First-principles data

Li8SeS3O16 [P1] | DFT-r2SCAN | energy of mixing from Li2SO4 and Li2SeO4 in the P21/c structure 1.829 meV/atom